First-principles data

TlRbTe (No. 11) / HSE / calculated min. direct gap 2.16 eV
BiAsTeS2 (No. 14) / r²SCAN / E_form -0.2 eV/atom
Cr2O3F (Amm2) / HSE / E_form -2.3 eV/atom
MnNiF6 (No. 148), transition: Curie / r2SCAN+U fit to orders / mean-field TC from exchange constants fitted to the energies of magnetic configurations 63 K / Weiss temperature θ from a fit to spin-configuration energies 60 K / magnon bandwidth W from a fit to the energies of magnetic configurations 27 meV / spin-wave stiffness D from energy mapping 26 meV Å²; vs expt.: Curie-Weiss temperature = 44 K (LiSbF6 type)
Ti3HgB2F2 (P3m1) / r2SCAN+rVV10 / calculated bandgap 0.0 eV
YbB6 (No. 221) / r²SCAN / compression modulus 161 GPa; vs expt.: bulk modulus = 166 GPa (single crystal, 200 K, ultrasonic)
Mn3MgCu2O8 (No. 166) / GGA-PBE / mean atomic volume 10 Å³/atom
MnNaH3 (No. 221) / r²SCAN / total magnetic moment per atom 0.8 μB/atom
Na2Pt6Tl5 (P6/mmm) / r²SCAN / E_form -0.2 eV/atom
Tl3SbTe4 (No. 217) / r2SCAN+rVV10 / mean atomic volume 34 Å³/atom
MnBiO3 (No. 9) / r2SCAN+U / E_form -1.7 eV/atom
ThLu2S4 (No. 65) / r²SCAN / mass per unit volume 7.30 g/cm3 / energy above the lowest-energy combination of other phases 133 meV atom⁻¹ / cohesive energy Ec 5.88 eV/atom / density of states at the Fermi level 0.35 per eV per atom
RbCu2Br3 (Cmcm) / r²SCAN / total magnetic moment per atom 0.0 μB/atom
CrNiCu2O4 (No. 10) / r2SCAN+U / maximum local moment m_max 2.36 Bohr magnetons / magnetization 0.54 T / abs(P(EF)) 100 % / energy of the lowest non-ferromagnetic order relative to the ferromagnetic state 27 meV per magnetic atom
SrRuO4 (I41/a) / GGA-PBE / E_form -1.6 eV/atom
PdAg2Br6 (No. 148) / rev-vdW-DF2 / total magnetic moment per atom 0.0 μB/atom
BiMn2LaO (No. 63) / r2SCAN+rVV10 / mass per unit volume 7.62 g/cm3 / energy above the lowest-energy combination of other phases 27 meV atom⁻¹ / cohesive energy Ec 4.77 eV/atom / density of states at the Fermi level 0.35 per eV per atom
LiTlC2O6 (No. 148) / r²SCAN / shear modulus G 36.5 GPa / Young modulus 93 GPa
Rh2KSb2 (No. 139) / r²SCAN / E_form -0.6 eV/atom
CdRb3F5 (No. 123) / r²SCAN / mass per unit volume 4.16 g/cm3 / energy above the lowest-energy combination of other phases 17 meV atom⁻¹ / cohesive energy Ec 3.63 eV/atom
GdC4 (No. 12) / r²SCAN / density of states at the Fermi level 0.273 per eV per atom
K5As2 (No. 166) / HSE / calculated min. direct gap 0.39 eV
Fe2IrTcO8 (Imm2) / r²SCAN / total magnetic moment per atom 0.0 μB/atom
CdBi2S4 (No. 227) / r2SCAN+rVV10 / calculated min. direct gap 2.05 eV
PtNaCsP2 (No. 63) / r2SCAN+rVV10 / total magnetic moment per atom 0.0 μB/atom
LiCaC2N (R3m) / r2SCAN+rVV10 / mass per unit volume 2.24 g/cm3 / cohesive energy Ec 5.34 eV/atom
PdBr2 (No. 14) / r2SCAN+rVV10 / E_form -0.4 eV/atom; vs expt.: PdBr2 (monoclinic, P21/c): formation enthalpy = -107 kJ/mol, or -0.37 eV/atom
AgMo6S8 (R-3) / r²SCAN / mean atomic volume 18 Å³/atom
Cr2O3 (R-3c) / r2SCAN+U / total magnetic moment per atom 0.0 μB/atom
VNa2KO4 (No. 31), gap: HSE06 / the Bethe-Salpeter equation (on r2SCAN's bands) / Bethe-Salpeter binding energy Eb of the first singlet exciton 3.254 eV / energy offset ΔE of the lowest optically bright exciton from the lowest singlet state 326 meV / first bright exciton's total oscillator strength 0.23 per nm³ / first bright exciton's oscillator strength in its most strongly absorbed polarisation 0.7 per nm³ / E(S1) − E(T1) 351.5 meV
Sn2Pd6Sb (No. 189) / r²SCAN / total magnetic moment per atom 0.0 μB/atom
Pd2MnNaO6 (No. 12) / r2SCAN+U / calculated min. direct gap 1.16 eV